Computed values

Compound	System	Functional	Remark	Initial-state ΔBE(Zn 1s) vs. the Zn mean in the defect-free film [eV]	Initial-state contribution to the Zn 1s binding energy shift, referenced to the same atom with no defect present [eV]
amorphous InGaZnO4 (cooled at 3 K/ps)	Zn atom (bonded to 4 O; 3.72 Å from the defect) at an O vacancy (charge 0; the missing O was bonded to 2 Ga and 2 Zn; nearest metals Ga at 1.5 Å, Zn at 1.8 Å, Zn at 1.9 Å, Ga at 2.4 Å and Zn at 3.5 Å)	r²SCAN	not checked against measurements; a learned potential made the glass; with the core hole its sign may differ	-0.47	-0.17